First-principles data

Formula; Space group; Case; Method; Average nearest-neighbor distance [Å]; Film thickness (nucleus to nucleus) [Å]; Separation of the closest pair of atoms [Å]
AlB2-type B2Mo; -; (11-20) surface plane, 7.6 Å thick layer; r2SCAN meta-GGA; 1.941; 6.169; 1.687
indium gallium oxide InGaO3; R3c, rhombohedral; (11-20) surface plane, 10.5 Å thick layer; DFT (PBEsol); 1.940; 9.701; 1.834
Ge2NbSi2Ti; C2, monoclinic; (100) surface plane, 4.3 Å thick layer; DFT (PBEsol); 2.538; 2.546; 2.454
ScAlO3; R3c; (11-20) surface, 10.2 Å film; DFT (PBE); 1.898; 9.309; 1.808